DFT results

aqueous [Ru(C3H4N2)2(H2O)4]³⁺, octahedral, doublet, ligand bound by 2 ring N, protonated at ring N ×2; ligand, in any protonation state: pyrazole
functional: ωB97M-V/SMD//B3LYP-D4 with no outer waters
Wiberg bond index (WBI) for Ru–N(ligand ring): 0.56
WBI_min(Ru–OH2): 0.32
WBI_max(Ru–OH₂): 0.33